First-principles data

## solid Zn(acac)2(py), molecular crystal, space group P21/c, 4 formula units per primitive cell
r²SCAN+rVV10//rev-vdW-DF2 results
remark: the same calculation in rev-vdW-DF2 missed its lab check on differences between like compounds
static sublimation energy without vibrational contributions: 169.5 kJ/mol
approximate solid-to-gas enthalpy change at 298 K (static energy change − 2RT): 164.5 kJ/mol

## solid In(iPr-guan)2(NMe2), molecular crystal, sp. gr. P21/c, Z(primitive) = 4, assumed isotypic with the Ga analogue
r²SCAN+rVV10//rev-vdW-DF2 results
remark: the same calculation in rev-vdW-DF2 missed its lab check on differences between like compounds
static sublimation energy without vibrational contributions: 138.3 kJ/mol
approximate solid-to-gas enthalpy change at 298 K (static energy change − 2RT): 133.4 kJ/mol

## Sc(C5H7O2)3(cr), molecular crystal, space group Pbca, 8 formula units per primitive cell, hypothetical packing copied from the V analogue
r²SCAN-D4//rev-vdW-DF2 results
remark: the same calculation in rev-vdW-DF2 missed its lab check on differences between like compounds
static sublimation energy without vibrational contributions: 134.0 kJ/mol
ΔH_sub(298 K): 128.6 kJ/mol
ΔE_disp (D4 part of the static sublimation energy): 80.4 kJ/mol

## solid Ga2(NEt2)2(tBu)Cl3, molecular solid, P21/c, 4 f.u. per primitive cell
r²SCAN+rVV10//rev-vdW-DF2 results
remark: the same calculation in rev-vdW-DF2 missed its lab check on differences between like compounds
static sublimation energy without vibrational contributions: 132.7 kJ/mol
approximate solid-to-gas enthalpy change at 298 K (static energy change − 2RT): 127.8 kJ/mol

## transfer of Nb2Cl10 from the crystal to the gas phase, molecular solid, C2/m, 3 f.u. per primitive cell
r²SCAN+rVV10//rev-vdW-DF2 results
remark: the same calculation in rev-vdW-DF2 missed its lab check on differences between like compounds
static sublimation energy without vibrational contributions: 122.5 kJ/mol
ΔH_sub(298 K): 117.5 kJ/mol

## solid Ni(tmeda)(C8H4F3O2S)2 (C8H4F3O2S has SMILES O=C(C=C([O-])C(F)(F)F)c1cccs1), molecular solid, P21/c, 4 f.u. per primitive cell
r²SCAN-D4//rev-vdW-DF2 results
remark: the same calculation in rev-vdW-DF2 missed its lab check on differences between like compounds
static sublimation energy without vibrational contributions: 150.9 kJ/mol
approximate solid-to-gas enthalpy change at 298 K (static energy change − 2RT): 145.9 kJ/mol
ΔE_disp (D4 part of the static sublimation energy): 93.6 kJ/mol

## solid Cu(C8H14NO)2 (C8H14NO has SMILES CC([O-])=CC(C)=NC(C)C), molecular solid, C2/c, 2 f.u. per primitive cell
r²SCAN+rVV10//rev-vdW-DF2 results
remark: the same calculation in rev-vdW-DF2 missed its lab check on differences between like compounds
static sublimation energy without vibrational contributions: 129.5 kJ/mol
ΔH_sub(298 K): 125.6 kJ/mol

## solid Al2(tmeda)(Me)6, molecular solid, P21/c, 2 f.u. per primitive cell
r²SCAN+rVV10//rev-vdW-DF2 results
remark: the same calculation in rev-vdW-DF2 missed its lab check on differences between like compounds
static sublimation energy without vibrational contributions: 141.4 kJ/mol
ΔH_sub(298 K): 135.7 kJ/mol

## Al(C4H10O)Cl3 crystal (C4H10O: SMILES CCOCC), molecular solid, P21/c, 4 f.u. per primitive cell
r²SCAN+rVV10//rev-vdW-DF2 results
remark: the same calculation in rev-vdW-DF2 missed its lab check on differences between like compounds
static sublimation energy without vibrational contributions: 99.4 kJ/mol
ΔH_sub(298 K): 95.3 kJ/mol

## the sublimation 1/2 Ag2(C10H19N2)2(s) → AgC10H19N2(g) (C10H19N2 has SMILES CC(C)(C)N=C1CCC(C)(C)[N-]1), molecular crystal, space group P21/c, 2 formula units per primitive cell
rev-vdW-DF2 results
remark: this method missed its lab check on differences between like compounds; this functional's sublimation energies depend on the pseudopotentials
static sublimation energy without vibrational contributions: 255.9 kJ/mol
approximate solid-to-gas enthalpy change at 298 K (static energy change − 2RT): 251.0 kJ/mol

## sublimation 2 Sn(Me)3(OH)(s) → Sn2C6H20O2(g), chain structure, space group P21, an ordered model of a disordered crystal
PBE0-D4//rev-vdW-DF2 results
remark: the same calculation in rev-vdW-DF2 missed its lab check on differences between like compounds
static sublimation energy without vibrational contributions: 152.8 kJ/mol
ΔH_sub(298 K): 144.8 kJ/mol

## the sublimation Ga2(tBu)4(C2H6NO)2(s) → Ga2(tBu)4(C2H6NO)2(g) (C2H6NO has SMILES CN(C)[O-]), molecular crystal, space group P-1, 2 formula units per primitive cell
PBE0-D4//rev-vdW-DF2 results
remark: the same calculation in rev-vdW-DF2 missed its lab check on differences between like compounds
static sublimation energy without vibrational contributions: 122.4 kJ/mol
approximate solid-to-gas enthalpy change at 298 K (static energy change − 2RT): 117.4 kJ/mol
ΔE_disp (D4 part of the static sublimation energy): 136.4 kJ/mol